First-principles data

In4S (P-421c)
functional: DFT (r2SCAN)
theoretical bandgap: 0.00 eV